Computed values

Within transition-state theory on RPBE with PBEsol's prefactor, a single In atom adsorbed at an A-type, square-microfaceted step of Pd(111) (remark: the same calculation in r2SCAN+rVV10 missed its lab check on barriers; the slab's magnetism may be an artefact; only a scale, as the barrier is under 3 kT) is found to have a terrace diffusion hop rate per path at 25 °C of 7.5e+10 s⁻¹, a terrace diffusion hop rate per path at 100 °C of 1.4e+11 s⁻¹, a terrace diffusion hop rate per path at 250 °C of 2.7e+11 s⁻¹ and a terrace diffusion hop rate per path at 400 °C of 3.9e+11 s⁻¹.
Within transition-state theory on RPBE with r2SCAN+rVV10's prefactor, a single Sn atom adsorbed at an A-type, square-microfaceted step of Ag(111) (remark: the same calculation in r2SCAN+rVV10 missed its lab check on barriers; only a scale, as the barrier is under 3 kT) is found to have a terrace diffusion hop rate per path at 25 °C of 2.5e+11 s⁻¹, a terrace diffusion hop rate per path at 100 °C of 3.6e+11 s⁻¹, a terrace diffusion hop rate per path at 250 °C of 5.3e+11 s⁻¹ and a terrace diffusion hop rate per path at 400 °C of 6.6e+11 s⁻¹.